Computed values

Q: What does rVV10+SOC give for a sheet of NpO2F2 (R-3m) (1 layer)?
A: The largest on-site spin moment is 0.890 μ_B and the largest orbital moment magnitude on any atom is 1.868 μ_B.

Q: What does HSEsol give for TiV2NbO8 (Cmm2)?
A: The largest on-site spin moment is 1.480 μ_B.

Task: estimate the r2SCAN meta-GGA result for UPO4Cl (Cmcm).
Answer: largest on-site spin moment 1.664 μ_B

Q: What does r²SCAN+rVV10 give for a (100) slab of Rb2NaMnF6 (I4/mmm, tetragonal) (d_slab = 8.8 Å)?
A: The largest on-site spin moment is 3.428 μ_B.

Task: estimate the HISS result for a (10-10) slab of CoO (P63mc, hexagonal) (d_slab = 4.7 Å) (remark: not the ground state).
Answer: largest on-site spin moment 2.614 μ_B

Q: What does DFT (PBEsol) give for the (100) surface of CsCaMnCl6 (C2) (10.4 Å film)?
A: The largest on-site spin moment is 3.571 μ_B.

Task: estimate the HSE06 hybrid DFT result for a (100) slab of KGdTe4 (P4/nbm, tetragonal) (d_slab = 10.1 Å).
Answer: largest on-site spin moment 7.108 μ_B

Task: estimate the GAM result for In2MnTeO8 (Cmmm, orthorhombic).
Answer: largest on-site spin moment 3.074 μ_B

Q: What does rVV10+SOC give for a nanosheet of MnSnS4 (P2/m, monoclinic) (1 ML)?
A: The largest on-site spin moment is 2.904 μ_B and the largest orbital moment magnitude on any atom is 0.002 μ_B.

Q: What does r2SCAN meta-GGA give for a neutral Na vacancy defect in CsKNa2Te2 (P4mm, tetragonal) (24 atoms/cell)?
A: The largest on-site spin moment is 0.142 μ_B.

Task: estimate the EV93 result for a (100) slab of KCeSe4 (P4/nbm, tetragonal) (d_slab = 6.3 Å).
Answer: largest on-site spin moment 0.869 μ_B